Simulation summary

## monoclinic Pd3Pt5B4 [Cm]
WC results
remark: doubtful: it includes the strain energy of another functional's geometry
energy of mixing from Pd2B and Pt2B in the Pnnm structure: -17.37 meV/atom